Simulation summary

GW (G₀W₀@HSE06) predicts that tetragonal AgCuHgGeSe4 [I-4, tetragonal] has a quasi-particle pole strength at the valence band top of 0.71 and a spectral weight of the quasiparticle peak at the CBM of 0.74.
r²SCAN gives 8-manganese tetraphosphide a distance to the convex hull of 0.0 meV/atom, an atomization energy per atom of 3.70 eV atom⁻¹ and a D_calc of 4.11 g/cc. When it is measured, the density is 4.082 g/cm³ (monoclinic 8-layer (8L), 298 K, X-ray density).
r²SCAN predicts that hexagonal AuTi3N2 [P63/mmc, hexagonal] has an ε_1 at 633 nm of -3.6 and an imaginary part of the relative permittivity at 633 nm of 20.
r²SCAN predicts that orthorhombic Ca3AgAu3 [Imm2, orthorhombic] has an ε_1 at 633 nm of -9.4 and an imaginary part of the relative permittivity at 633 nm of 13.
r²SCAN gives tetragonal LaSc2Pd9 [P4/mmm, tetragonal] an ε_1 at 633 nm of 23 and an imaginary part of the relative permittivity at 633 nm of 20.
r²SCAN predicts that La2CuZnSi2 [P-6m2] has a C11 of 164 GPa, a C12 of 46.0 GPa, a C13 of 54.3 GPa, a C33 of 115 GPa and a C44 of 51.4 GPa.
r²SCAN predicts that ScZnGe [P63/mmc] has a Ge 4p electron count per atom (filled states) of 3.7 and an occupied Ge 4p band centre relative to E_F of -3.12 eV.
r²SCAN gives orthorhombic Ca2Cu5Zn4 [Fmmm, orthorhombic] a Ca-3d N(E_F) per eV per Ca atom of 0.49, a Cu-3d N(E_F) per eV per Cu atom of 0.098 and a Zn-3d N(E_F) per eV per Zn atom of 0.008.